Compound & Case & Functional & Remark & Result \\
\hline
a regular Si-Si bond with added 2 Cl near the interface of SiO2 on Si(001) (model 2) & 1.9 Å into the Si from interface 1 & r2SCAN & one site in one model; one charge is only metastable; the defect moves or rebonds away from this site; its rebonding leaves an atom further out short of a bond; its depth differs with its charge; the same calculation in HSE06 missed its lab check & trap energy E_T − E_V for the +2/0 transition, referenced to the Si valence band -0.59 eV; trap energy E_T − E_V for the +1/0 transition, referenced to the Si valence band -0.71 eV \\
Ti_Si–H complex near the Si(001)/Si4O5N2 interface & d_int = 3.1 Å (in Si, from interface #1) & TASK & one site in one model; one charge is only metastable; the passivant doesn't stay bonded at the defect; includes a wider rearrangement of the stack; not checked against measurements & trap energy E_T − E_V for the +1/0 transition, referenced to the Si valence band -0.02 eV \\